KErS$_2$ (R$\bar{3}$m)
functional: r2SCAN+rVV10
K root mean square displacement (1D RMSD) at 298 K: 0.116 Å
Er root mean square displacement (1D RMSD) at 298 K: 0.083 Å
S root mean square displacement (1D RMSD) at 298 K: 0.088 Å